Computed values

According to r2SCAN+rVV10, the reaction HfCp(NMe2)3 → C11H22HfN3* + H* (by C-H scission; HfCp(NMe2)3 = (cyclopentadienyl)tris(dimethylamido)hafnium) at a full inhibitor layer of pivalic acid (bound by tBuCOOH → C5H9O2* + ½ H2; 3.8 per nm²), less one molecule per cell, on bare Ru(0001) surface (in-plane cell area 1.57 nm²) (remark: an unconfirmed saddle; the inhibitors move aside, over an unknown barrier) has a reacting C-H distance at the transition state of 1.56 Å, a reacting H-Ru distance at the transition state of 1.64 Å and a reacting C-Ru distance at the transition state of 2.08 Å.
According to r2SCAN+rVV10, the reaction Mo(C6H6)2 → C12H11Mo* + H* (by C-H scission) at a full inhibitor layer of bis(dimethylamino)dimethylsilane (bound by SiMe2(NMe2)2 → SiC4H12N* + C2H6N*; 1.3 per nm²) on bare W(110) surface (in-plane cell area 1.48 nm²) (remark: the inhibitors move aside, over an unknown barrier) has a reacting C-H distance at the transition state of 1.44 Å, a reacting H-W distance at the transition state of 2.40 Å and a reacting C-W distance at the transition state of 2.33 Å.
According to r2SCAN+rVV10, the reaction AlMe3 → C3H8Al* + H* (by C-H scission; AlMe3 = trimethylaluminium) at a full inhibitor layer of acetic acid (bound by AcOH → C2H3O2* + ½ H2; 6.7 per nm²), less one molecule per cell, on bare Cu(111) surface (in-plane cell area 1.48 nm²) (remark: the inhibitors move aside, over an unknown barrier) has a reacting C-H distance at the transition state of 1.81 Å, a reacting H-Cu distance at the transition state of 1.59 Å and a reacting C-Cu distance at the transition state of 2.06 Å.